Task: estimate the DFT-r2SCAN result for Li3AlF6 in C2.
Answer: heat of formation -3.44 eV atom⁻¹
When Li3AlF6 (B) is measured, the formation enthalpy is -3.507 eV/atom (298 K).

Q: What does r²SCANh give for As$_{2}$In$_{4}$Se$_{3}$ in #44?
A: The net magnetization is 0.00 Bohr magnetons per atom.

Q: What does DFT-r2SCAN give for As$_{2}$BeK$_{2}$Rb$_{2}$ in #166?
A: The volume is 36.6 Å^3/atom.

Q: What does DFT-HSE06 give for BaFPZn in #129?
A: The computed E$_{gap}$ is 1.22 eV.

Task: estimate the DFT-r2SCAN result for IrSbTh in #62.
Answer: heat of formation -0.98 eV atom⁻¹

Task: estimate the DFT-r2SCAN result for GePtZn in #62.
Answer: ρ$_{calc}$ 11.38 g/cm³, energy of cohesion 3.98 eV atom⁻¹ and total density of states (TDOS) at E$_{F}$ 0.34 per eV per atom

Q: What does Boltzmann equation in PET-MAD, on a structure that the potential relaxed and DFT didn't give for CaPSY in #123 (temperature: 300)?
A: The coherence fraction κ$_{C}$/κ$_{L}$ at 300 K (MLIP, BTE) is 1 %, the relative contribution of four-phonon processes to the scattering of heat-carrying modes at 300 K, from the Boltzmann transport equation with a machine-learned potential is 11 % and the MLIP-BTE mean free path Λ$_{50}$ at 50% thermal conductivity accumulation at 300 K is 27.9 nm.

Task: estimate the DFT-PBEsol result for NbP3 in Pnma.
Answer: heat of formation -0.38 eV atom⁻¹

Task: estimate the DFT-r2SCAN result for Pb$_{2}$TlYb$_{2}$ in #65.
Answer: heat of formation -0.52 eV atom⁻¹

Q: What does DFT-r2SCAN give for AsTeY$_{2}$ in #194?
A: The width of the photon-energy interval showing hyperbolic behaviour is 0.60 eV, the chroma C* is 4, the L* colour parameter is 63, the a* is 1, the colour coordinate b* is 4 and the plasma energy (minimum over polarisation directions) is 1.30 eV.

Q: What does PBEsol, for the best-conducting or the mean polarisation give for Hf2NCl2 in P-3m1 (wavelength: 633, thickness: 10)?
A: The lowest plasmon energy for the most conductive or the average polarisation is 20.68 eV.

Task: estimate the r²SCAN+D4 result for Cd2SCl2 in P-3m1.
Answer: ρ$_{calc}$ 4.72 g/cm³